First-principles data

Q: What does r²SCAN give for the interface between crystalline NbZn and amorphous hafnium silicate, with 2 interfacial O atoms per nm² (remark: a learned potential made the glass)?
A: The vacuum work function of the electrode cleaved from the insulator is 4.572 eV and the work of adhesion Wad for rigid separation is 2.115 J m⁻².

Task: estimate the r2SCAN+rVV10 result for a scandium trialuminide (111)/matlockite-structured lanthanum oxybromide (001) stack (remark: this method failed a lab check: a work of adhesion's change between two substrates).
Answer: work of separation 0.28 J m⁻², effective work of adhesion min(W_sep, 2γ_metal) 0.28 J m⁻² and wetting angle θ 144 °

Task: estimate the r2SCAN with hybrid band edges result for amorphous Al1O1.09N0.27 on GaAs (remark: a learned potential made the glass; this method failed its lab check).
Answer: electron tunneling barrier 1.871 eV and hole tunneling barrier 2.823 eV

Task: estimate the r2SCAN+rVV10 result for P63/mmc Dy(10-11) on F-43m BAs(110) (remark: this method failed a lab check: work of separation).
Answer: work of separation 2.94 J m⁻²

Q: What does r2SCAN+rVV10 with HSE06 band edges give for hexagonal copper(I) iodide (11-20) deposited on tetragonal strontium peroxide (001)?
A: The VBO (CuI − SrO2) is 0.63 eV and the CBO (CuI − SrO2) is -1.48 eV.

Task: estimate the r2SCAN+rVV10 with HSE06 band edges result for C2/m CuNbO3(110) on I41/a ZrGeO4(112).
Answer: VBO (CuNbO3 − ZrGeO4) 2.07 eV and CBO (CuNbO3 − ZrGeO4) -1.51 eV

Q: What does r2SCAN+rVV10 with HSE06 band edges give for monolayer Mo0.75W0.25Se2 stacked on monolayer WTeSe (remark: this method failed a lab check: barrier for holes)?
A: The VBO (WTeSe − Mo0.75W0.25Se2) is 0.136 eV.

Task: estimate the HSE06 + spin-orbit coupling result for the In0.5625Al0.4375P/indium arsenide interface, coherently strained to (001)-oriented InP.
Answer: CBO (InAs − In0.5625Al0.4375P) -0.862 eV, VBO (In0.5625Al0.4375P − InAs) -0.658 eV, calculated bandgap of In0.5625Al0.4375P 1.839 eV and calculated bandgap of InAs 0.319 eV